Calculated properties

Hg₅S₂Se₂Te (I4̄m2) (Imm2-ordered, unlike-pair fraction 57%) was studied in HSE06 (remark: doubtful: it includes the strain energy of another functional's geometry), where its energy relative to the Imm2 order with 29% unlike pairs equals -1.312 meV/atom.

Within SCAN, In₇P₅As₂ (Imm2) (Imm2-ordered, unlike-pair fraction 48%) (remark: doubtful: it includes the strain energy of another functional's geometry) is found to have an energy relative to the Imm2 order with 29% unlike pairs of -0.263 meV/atom.